## Rb3NbTeS3 in Pnma, orthorhombic
r2SCAN+rVV10 results
bulk modulus B: 17 GPa

## CrHf2N4 in R3m, rhombohedral
r²SCAN results
E_form: -1.37 eV per atom

## La5Te3 in P6_3/mcm, hexagonal
r2SCAN+rVV10 results
magnetic moment: 0.00 μB/atom

## LiCu6O8 in Fm-3m, cubic
r²SCAN results
remark: the magnetic order is undecided
magnetic moment: 0.20 μB/atom

## BiTh2O2(102) surface in I4/mmm, tetragonal
r²SCAN results
E_surf: 1.04 J/m2

## Ni2GaSn2 in P-3m1, trigonal
r²SCAN results
calculated E_g: 0.00 eV

## CaMn2Si4O12 in P-1, triclinic
r2SCAN+U+rVV10 results
rigidity modulus: 41 GPa
E: 104 GPa

## SrCaSiO4 in P2_1/c, monoclinic
r2SCAN+rVV10 results
mass density: 4.08 g/cm^3
decomposition energy ΔE_d (compound minus competing phases): 5 meV/atom
E_coh: 6.27 eV per atom
lab value: SrCaSiO4 (α'L, Pna21): density = 3.946 g/cm³ (X-ray density)

## Tl3CaCdTa3O14 in C2/c, monoclinic
GGA-PBEsol results
calculated minimum vertical gap between the valence and conduction bands: 1.46 eV

## CuMg2GaSe4 in I-42m, tetragonal
r²SCAN results
E_form: -0.99 eV per atom

## Ni4Pd2In2N in P4/mmm, (111) surface, no spin
r²SCAN results
work function φ: 4.63 eV

## Gd4Cu2O(001) surface in I4/mmm, tetragonal
r²SCAN results
work function φ: 2.41 eV